Computed values

Q: What does revPBE+D3(BJ) give for rock-salt AgBr [Fm-3m]?
A: The direction-averaged hole mass m_h (harmonic mean) is 0.540 m_0.
In the lab, AgBr (Fm-3m) shows a hole mass of 0.79 m_e (single crystal, polaron mass; one of two values from band anisotropy, cyclotron resonance).

Task: estimate the DFT-PBEsol result for tetragonal HfGeSi2O8 [#82] (remark: doubtful).
Answer: direction-averaged hole mass m_h (harmonic mean) 1.255 m_0

Q: What does DFT-PBEsol give for monoclinic Cs2AgCuO2 [#12]?
A: The direction-averaged hole mass m_h (harmonic mean) is 0.755 m_0, the shear modulus (VRH average) is 5.87 GPa, the Young's modulus (Voigt–Reuss–Hill average) is 16.16 GPa, the Poisson's ratio (Voigt–Reuss–Hill average) is 0.377 and the aggregate compressional wave velocity V_P is 2.498 km/s.

Task: estimate the r2SCAN+rVV10 result for hexagonal Mo3WS8 [#187].
Answer: direction-averaged hole mass m_h (harmonic mean) 0.668 m_0